Calculated properties

Q: What does r2SCAN meta-GGA give for cubic Ru (Fm-3m) (relaxed [100] tensile loading at a fixed hydrostatic pressure of 4 GPa, with the pressurized crystal as the stress and strain reference)?
A: The lowest phonon frequency at 5% tensile strain (small-supercell wavevectors, translational modes excluded, negative if imaginary) is 2.60 THz.

Task: estimate the r2SCAN meta-GGA result for ZrN (Fm-3m) (in biaxial tension in (110), equal strains in the plane, free along its normal).
Answer: lowest vibrational frequency of a small supercell biaxially strained by 8% (rigid translations removed, imaginary shown as negative) 1.56 THz